{"compound": "ScTi2Zn9", "space_group": "R-3m", "method": "DFT (r2SCAN)", "ωp [eV]": 3.71, "root mean square (RMS) electron velocity on the Fermi surface [×10⁵ m/s]": 4.92, "ρ·λ [×10⁻¹⁶ Ω m²]": 18.6, "minimum unscreened plasma frequency [eV]": 3.62, "Drude plasma energy (maximum over directions) [eV]": 3.76, "product of resistivity and electron mean free path along the most favourable axis [×10⁻¹⁶ Ω m²]": 18.2}
{"compound": "La3Mn2N6", "space_group": "I4/mmm", "method": "DFT (r2SCAN)", "number of 2p electrons per nitrogen atom in filled states": 4.0, "EF-referenced center of mass of the occupied N 2p partial DOS [eV]": -2.71}
{"compound": "Zn3BeO4", "space_group": "I-42m", "method": "DFT (r2SCAN)", "mean Bader charge on zinc atoms [e]": 1.27, "mean Bader charge on beryllium atoms [e]": 1.76, "mean Bader charge on oxygen atoms [e]": -1.39}
{"compound": "C8H20BNaO4", "space_group": "P21212", "method": "r²SCAN+rVV10 shifted to the HSE06 gap", "zero-frequency electronic refractive index": 1.47, "electronic dielectric constant": 2.15, "n(589 nm)": 1.48, "long-wavelength birefringence": 0.005, "birefringence at 589 nm": 0.005, "Abbe number": 72}
{"compound": "Ca2CoTaO6", "space_group": "P21/m", "method": "r²SCAN+U", "electron effective mass along b [m_0]": 20, "electron effective mass in a direction tilted 15 degrees from the c axis [m_0]": 25, "me* (15° from a*) [m_0]": 32}
{"compound": "RbBa2PuO6", "space_group": "P21/c", "method": "r²SCAN+U", "E_form [eV per atom]": -2.72}
{"compound": "La2Ir2In", "space_group": "C2/c", "method": "DFT (r2SCAN)", "ρλ along the worst axis [×10⁻¹⁶ Ω m²]": 34.4}
{"compound": "Cs2K3NpS6", "space_group": "C2/m", "method": "r²SCAN+rVV10", "principal EFG component Vzz at the Cs site [×10²¹ V/m²]": 9.66, "η of the EFG at Cs": 0.07, "absolute value of eQV_zz/h at the cesium nucleus [MHz]": 0.801, "highest nuclear quadrupole resonance frequency of cesium [MHz]": 0.172}
{"compound": "Ru2AlSi", "space_group": "Fm-3m", "method": "DFT (r2SCAN)", "reflectivity at 450 nm [%]": 38, "reflectivity at 550 nm [%]": 31, "reflectivity at 633 nm [%]": 19, "reflectivity at 650 nm [%]": 17}
{"compound": "Ac2ZnRhO6", "space_group": "P21/c", "method": "DFT (r2SCAN)", "electron effective mass along a direction 15° from [100] [m_0]": 4.9, "me* (15° from c*) [m_0]": 14}
{"compound": "Mn3Co3Ga2", "space_group": "Pmmm", "method": "DFT (r2SCAN)", "reflectivity at 450 nm [%]": 53, "reflectivity at 550 nm [%]": 54, "reflectivity at 633 nm [%]": 55, "reflectivity at 650 nm [%]": 55}
{"compound": "K2PmSmTe4", "space_group": "P2/m", "method": "hybrid DFT (HSE06)", "remark": "4f levels left out", "computed Eg^dir [eV]": 1.86, "computed band gap including spin-orbit coupling [eV]": 1.57, "computed direct gap Eg,dir with spin-orbit coupling included [eV]": 1.57}
{"compound": "SrCaAu", "space_group": "I4mm", "method": "DFT (r2SCAN)", "Bader volume averaged over Sr sites [Å3]": 25.5, "Bader volume averaged over Ca sites [Å3]": 27.1, "Bader volume averaged over Au sites [Å3]": 45.0}
{"compound": "NiCr2PaO8", "space_group": "I-4m2", "method": "r²SCAN+U", "closest Cr–O contact distance [Å]": 1.71, "closest Pa–O contact distance [Å]": 2.14, "closest Ni–O contact distance [Å]": 2.17}
{"compound": "Ti4CrAl3", "space_group": "P4/mmm", "method": "DFT (r2SCAN)", "site-projected magnetic moment of Cr [μB]": -0.88}
{"compound": "Ce2CoRu3", "space_group": "R-3m", "method": "DFT (r2SCAN)", "absolute value of eQV_zz/h at the ruthenium nucleus [MHz]": 122, "highest nuclear quadrupole resonance frequency of ruthenium [MHz]": 33.6}